First-principles data

At the DFT (r2SCAN) level, the chlorine-containing Σ = 3 (112)[1-10] symmetrical tilt boundary in face-centred cubic Rh (with 1.41 solute atoms per square nanometre) (remark: this method missed its lab check) shows a most negative segregation energy among the sites, from the most stable site in bulk Rh (negative = attractive) of -1.16 eV.